First-principles data

silicon carbodiimide nitride [Aea2], potassium incorporated on the silicon sublattice by r²SCAN => QTAIM charge of the K atom with the defect in the +3 charge state 0.87 e, QTAIM charge of the K atom with the defect in the +1 charge state 0.86 e, QTAIM charge of the K atom with the defect in the -1 charge state 0.85 e, QTAIM charge of the K atom with the defect in the -2 charge state 0.84 e, QTAIM charge of the K atom with the defect in the -3 charge state 0.83 e
tetragonal lead titanate, potassium incorporated on the lead sublattice by r²SCAN => QTAIM charge of the K atom with the defect in the -1 charge state 0.84 e
HZO [P2_1], potassium incorporated on the zirconium sublattice, alloy with ordered site occupancies by r²SCAN => QTAIM charge of the K atom with the defect in the +1 charge state 0.82 e, QTAIM charge of the K atom with the defect in the -3 charge state 0.79 e